RPBE//rev-vdW-DF2 run on the reaction CH3N(C)CHCH2* → CH3N(C)CHCH* + H* on Al/Co-terminated CoAl(110) (remark: the program warned about an electronic state) finished: activation barrier from the adsorbed reactant = 0.95 eV
r2SCAN+rVV10 run on a free-standing (010) film of 6 cation layers cut from monoclinic (P21/c) HfO2, with 1 H2O taken up on each face per 26 Å² cell (remark: not checked against measurements; sensitive to the arrangement of H) finished: effective coordination number in cation layer 1 (counted from the face with the higher vacuum level) = 6.2, effective coordination number in cation layer 2 (counted from the face with the higher vacuum level) = 6.7, effective coordination number in cation layer 3 (counted from the face with the higher vacuum level) = 6.8, effective coordination number in cation layer 4 (counted from the face with the higher vacuum level) = 6.8, effective coordination number in cation layer 5 (counted from the face with the higher vacuum level) = 6.7, effective coordination number in cation layer 6 (counted from the face with the higher vacuum level) = 6.2
PBEsol on HSE06 geometries run on bilayer model 2 of a-SiO2 on top of a-InGaZnO4, O vacancy with added 2 F (charge 0; 2.0 Å into the amorphous InGaZnO4 from the interface; nearest its centre are F at 1.0 Å, F at 1.6 Å and In at 1.9 Å) in a stack (remark: atoms' shifts narrowly missed their lab check; one small model of the interface) finished: initial-state Ga 2p binding-energy shift caused by the defect (one atom 2.9 Å from the defect's centre) = -0.30 eV, initial-state O 1s binding-energy shift caused by the defect (one atom 2.9 Å from the defect's centre, the lower in value of 2 sorts there) = -0.35 eV, initial-state O 1s binding-energy shift caused by the defect (one atom 2.9 Å from the defect's centre, the higher in value of 2 sorts there) = -0.08 eV, initial-state Ga 2p binding-energy shift caused by the defect (one atom 3.0 Å from the defect's centre) = 0.03 eV, initial-state O 1s binding-energy shift caused by the defect (one atom 3.2 Å from the defect's centre, the lower in value of 2 sorts there) = -0.13 eV, initial-state O 1s binding-energy shift caused by the defect (one atom 3.2 Å from the defect's centre, the higher in value of 2 sorts there) = 0.47 eV
transition-state theory on r2SCAN+rVV10 run on AlN(0001) with 3/4 ML NH2 and 1/4 ML NH3 on the top-layer Al atoms, reaction N-H* + Hf(MeCp)2Me(OMe) → N-Hf(MeCp)2(OMe)* + CH4 (Hf(MeCp)2Me(OMe) = methoxo(methyl)bis(methylcyclopentadienyl)hafnium), surface cell area 1.00 nm², p = 10 Pa (remark: not checked against measurements; the polar slab has an unscreened field) finished: Arrhenius activation energy of desorption of the gaseous product (250 °C) = 0.14 eV, log10 of the prefactor of desorption of the gaseous product in s⁻¹ (250 °C) = 13.3, log10 of the rate constant of desorption of the gaseous product in s⁻¹ (250 °C) = 12.0
PBE0-D3(BJ) run on gaseous Sn(OSiMe3)4 finished: Sn-O distance (centre to ligand) = 1.929 Å, intrinsic atomic orbital charge on the central Sn = 1.85 e, Bader charge on the central Sn = 2.54 e
HSE06-D3(BJ)//r2SCAN+rVV10 with a CCSD(T) cluster correction run on hydroxylated α-cristobalite SiO2(101) (4.9 OH/nm², single silanols), etch step (*O)SiF3 + CF2(g) → SiF3-CF2-*O (CF2 inserting into the Si-O back bond; once the site has reacted with 2 HF), periodic slab with a lateral area of 1.63 nm² (remark: not checked against measurements) finished: adsorption energy before reaction (negative if bound) = -0.33 eV, reaction energy (from the separated reactants to the product) = -0.47 eV
HSE06 on r2SCAN+rVV10 geometries run on antipolar orthorhombic (Pbca) HfO2 with Se on 6.25% of the anion sites, Hf32O60Se4 cell at its equilibrium lattice parameters (remark: not checked against measurements) finished: highest filled level relative to the polar Pca21 phase's (aligned at the anions) = -0.27 eV, lowest empty level relative to the polar Pca21 phase's (aligned at the anions) = -0.19 eV
DFT (PBEsol) run on Cl substituting for Al at the coincidence interface of RhAl(110) with O-terminated α-quartz SiO2(0001), one solute atom per 1.25 nm², matched at 10:6 surface cells, rotated by 0°, SiO2 strained by 0.9% and -1.1% (remark: the same calculation in r2SCAN missed its lab check; an idealized interface, with no sites tried inside the SiO2; the partner has distorted; a lower structure may exist; a lower, rearranged form isn't counted; the conductor would break within itself first; the fracture surfaces are metastable; the bare oxygen-rich face may have a lower form) finished: Rice-Wang change in the work of separation per solute atom (negative if embrittling) (solute on the RhAl fracture surface) = -3.86 eV
ωB97M-V//ωB97X-D3(BJ) run on gaseous Rh(MeCp)(C2H4), name: (ethylene)(methylcyclopentadienyl)rhodium finished: Rh 4d share of the extra electron's orbital in the relaxed anion = 56 %, C 2p share of the extra electron's orbital in the relaxed anion = 33 %, Rh 5s share of the extra electron's orbital in the relaxed anion = 6 %, root-mean-square radius of the extra electron's orbital in the relaxed anion = 1.8 Å
HSE06-D3(BJ)//r2SCAN+rVV10 run on amorphous Al2O3 (7.2 F nm⁻²), reaction Al(CH3)* + 2 F* → Al vacancy + AlF2(CH3)(g) at a top Al atom (originally bonded to 2 O and 2 F), lateral cell area of 1.11 nm² (remark: not checked against measurements; one patch of a glass that a learned potential made; the surface is metastable, as it has a lower form) finished: desorption energy of the etch product = 3.10 eV
a collision-limit estimate on PBE0-D3(BJ) run on the gas-phase reaction Li(tfac) → Li + tfac, tfac: trifluoroacetylacetonato (remark: not checked against measurements) finished: log10 of an upper bound on the high-pressure rate constant in s⁻¹ (200 °C) = -36.6, log10 of an upper bound on the high-pressure rate constant in s⁻¹ (300 °C) = -27.2, log10 of an upper bound on the high-pressure rate constant in s⁻¹ (400 °C) = -20.6
r2SCAN+rVV10 run on TiCl4 on Co(0001)-(1×1)-H with H in fcc hollow sites, molecularly adsorbed at 1.19 per nm² finished: shortest nonbonded distance from adsorbate Cl to surface Co = 3.83 Å, largest change in Ti-Cl bond length on adsorption = 0.006 Å
r2SCAN with spin–orbit coupling + Boltzmann transport with a constant mean free path run on Cu3Pt9B5 in #189, crystal structure from r2SCAN (remark: the same calculation in r2SCAN missed its lab check; the mean Hall coefficient's sign depends on the scattering that is assumed; so anisotropic that a polycrystal's value can lie far from the mean) finished: ordinary weak-field Hall coefficient at 295 K (negative if electron-like) (field along a) = -7.29 ×10⁻¹⁰ m³/C, ordinary weak-field Hall coefficient at 295 K (negative if electron-like) (field along c) = 12.1 ×10⁻¹⁰ m³/C, ordinary weak-field Hall coefficient at 295 K (negative if electron-like) (averaged over directions) = -0.833 ×10⁻¹⁰ m³/C
PBE0-D3(BJ)//ωB97X-D3(BJ) run on gas-phase dissociation Mo(CO)4(PMe3) → Mo(CO)4 + PMe3 (remark: not checked against measurements) finished: bond dissociation energy at 0 K = 1.95 eV
DFT (r2SCAN) run on Heusler SnPd2Y, crystal structure from r2SCAN (remark: the lattice has imaginary phonons at 295 K in one or more functionals) finished: ballistic conductance per area (across the (001) plane) = 0.506 ×10¹⁵ S/m², ballistic conductance per area (across the (110) plane) = 0.527 ×10¹⁵ S/m², ballistic conductance per area (across the (111) plane) = 0.539 ×10¹⁵ S/m²
HSE06 on r2SCAN geometries run on amorphous Ga-Zn-O with Ga:Zn = 1:5, O atom (bonded to 4 Zn; 3.06 Å from the defect) at an O vacancy holding one H (charge +1; as H on metal; the missing O was bonded to 4 Zn; nearest metals Zn at 1.7 Å, Zn at 2.1 Å, Zn at 2.8 Å, Zn at 3.2 Å and Zn at 3.6 Å) (remark: such values missed their lab check; a learned potential made the glass; includes a lasting rearrangement of the glass) finished: quadrupole coupling C_Q of ¹⁷O = -3.01 MHz
r2SCAN+rVV10//rev-vdW-DF2 run on reaction 7/3 Al(CH3CH(CH2)CH3)3(g) + 1/3 [CuI]3(g) → CuAl2(s) + 1/3 AlI3(g) + 7 CH3C(CH2)CH3(g) + 7/2 H2(g) (remark: this method missed its lab check, putting depositions too far uphill) finished: electronic reaction energy = 4.05 eV, reaction free energy with each gas at 1 bar (200 °C) = -2.63 eV, reaction free energy with each gas at 1 bar (300 °C) = -3.81 eV, reaction free energy with each gas at 1 bar (400 °C) = -4.99 eV
DFT (r2SCAN) run on trimolybdenum silicide in #223, F bound to the Mo vacancy (remark: not checked against measurements) finished: log10 of the vacancies per host atom needed to trap half of the F (100 °C) = -45.5, log10 of the vacancies per host atom needed to trap half of the F (400 °C) = -25.4, log10 of the vacancies per host atom needed to trap half of the F (800 °C) = -16.1
scalar-relativistic CCSD(T) run on phosphorus–germanium neutral-atom pair in isolation, lowest-lying state found, measured from the free-atom dissociation limit (remark: not checked against measurements) finished: interaction energy (0.2 Å apart) = 9094.9 eV, interaction energy (0.25 Å apart) = 5680.2 eV, interaction energy (0.3 Å apart) = 3682.9 eV, interaction energy (0.35 Å apart) = 2481.8 eV, interaction energy (0.4 Å apart) = 1743.2 eV, interaction energy (0.45 Å apart) = 1271.3 eV
DFT (PBEsol) run on AuCu3-type In3Sc finished: lattice constant a = 4.451 Å; vs measured: a = 4.477 Å (Cu3Au type)
ωB97M-V//ωB97X-D3(BJ) run on electron-induced heterolysis CH3CO → CO⁺ + CH3⁻ in the gas phase, parent molecule: acetyl radical (remark: not checked against measurements) finished: thermochemical threshold energy at 0 K = 14.62 eV
r2SCAN+rVV10 run on Cu(100) surface carrying 11.8 adsorbed hydrogen atoms per nm², with no termination before adsorption, lateral cell area of 1.01 nm² (remark: from a provisional projection) finished: mean H-Cu ICOHP (added H bonded to 3 Cu) = -1.35 eV, mean H-Cu bond order ICOBI (added H bonded to 3 Cu) = 0.18
r2SCAN+rVV10 run on rutile TiO2 with 1 La for Ti and 1 V for Ti in 8 formula units, lowest arrangement found, stress-free, space group P1, the ideal rutile cell's axes a ≤ b (remark: not checked against measurements; the rutile cell is partly reconstructed; the cell is polar, so this may be a frozen ferroelectric's response; undoped rutile TiO2 comes out much too soft; includes local shifts around the defects) finished: ionic polarization from formal charges = 15.2 μC/cm²
DFT (PBEsol) run on Ruddlesden-Popper Sr4Ti3O10, (001) film clamped to the lattice of SrMoO3, space group Aea2, the ideal Ruddlesden-Popper cell's axes a ≤ b, single domain at 0 K and fixed strain (remark: the same calculation in r2SCAN+rVV10 missed its lab check; the cell is polar, so this may be a frozen ferroelectric's response) finished: mean static permittivity = 76.7, static permittivity normal to the film = 31.8, static permittivity along a = 99.2, static permittivity along b = 99.2, static permittivity along c = 31.8
r2SCAN-D4//ωB97X-D3(BJ) run on the gas-phase dissociative ionization e⁻ + Ti(O)H → TiO⁺ + H + 2 e⁻ (remark: not checked against measurements) finished: thermochemical threshold energy at 0 K = 9.40 eV
transition-state theory on rev-vdW-DF2//r2SCAN+rVV10 run on clean Ru(0001) surface, reaction [C5H6O2]H* + RuCpEt(CO)2 → [C5H6O2]Ru(C5H5)(CO)2* + C2H6 (RuCpEt(CO)2 = dicarbonyl(cyclopentadienyl)(ethyl)ruthenium) at a full inhibitor layer of acetylacetone (enol) (bound by Hacac → C5H7O2* + ½ H2; 2.5 per nm²), surface cell area 1.57 nm², p = 10 Pa (remark: not checked against measurements; an upper limit; with estimated vibrations) finished: log10 of the rate constant of the reaction from the adsorbed state in s⁻¹ (250 °C) = -7.6
ωB97M-V//ωB97X-D3(BJ) run on the gas-phase dissociation SiF2(OEt) → SiF2 + OEt (remark: not checked against measurements; a structure keeps a stray imaginary mode) finished: bond dissociation energy at 0 K = 2.60 eV
r2SCAN+rVV10 on rev-vdW-DF2 geometries run on lone niobium atom on a free-standing one-layer 1H-TaS2 membrane with one vacant S column (two S atoms missing) (remark: not checked against measurements; noisy, as this method makes the sheet falsely magnetic) finished: barrier to pass through the sheet from where it lands = 2.73 eV
PBEsol on rescaled r2SCAN geometries run on niobium disilicide in #180, suspended (0001)-oriented film, 0.88 nm in thickness,, 4 ML thick finished: density of states at the Fermi level = 0.773 states/(eV atom)
LAK on r2SCAN geometries run on amorphous In-Ga-Zn-O (In:Ga:Zn = 10:1:1), Zn atom (bonded to 4 O; 2.57 Å from the defect) at interstitial H (charge -1; as a hydroxyl; nearest metals In at 2.6 Å, Zn at 2.6 Å, In at 2.7 Å, In at 2.8 Å and Zn at 2.9 Å) (remark: such values missed their lab check; a learned potential made the glass; it may ionize in a larger cell; metals trap two of the electrons, and in HSE06 such forms are almost never as stable as charge +1) finished: quadrupole coupling C_Q of ⁶⁷Zn = -17.6 MHz
hybrid DFT (HSE06) run on zinc(II) oxide, Cu substituting for Zn neighboring an O vacancy, charge +2, spin 1/2, about Cs symmetry, nucleus: Zn with 4 O at 1.94 to 2.02 Å, 2.89 Å from the atom with the most spin, mean of 2 alike finished: quadrupole coupling eQVzz/h of ⁶⁷Zn = 9.46 MHz, field-gradient asymmetry η = 0.75, net spin on the atom (in its Voronoi cell) = 0.000 electrons, net p spin on the atom (in its PAW sphere) = -0.001 electrons, net d spin on the atom (in its PAW sphere) = 0.001 electrons
DFT (LDA) run on Sr and Si co-doped wurtzite AlN (12.5% and 12.5% of cation sites, respectively), zero stress, one Al36Sr6Si6N48 special quasirandom structure (SQS) (remark: the same calculation in r2SCAN+rVV10 missed its lab check) finished: electromechanical coupling kt² = 4.8 %